Simulation summary

| crystal | system | theory | remark | transition level above valence band of amorphous ZrO2 (0/-1) [eV] |
|---|---|---|---|---|
| hydrogen interstitial close to the amorphous ZrO2/amorphous Al2O3 interface | amorphous ZrO2 layer, 5.8 Å away from interface 2, bonded to 1 oxygen when the charge is +1 and to 2 zirconium when it is -1 | r²SCAN | one site in one model; a metastable level in HSE06; the H stays a proton, with its electrons on the stack's own atoms; the same calculation in HSE06 missed its lab check | 2.52 |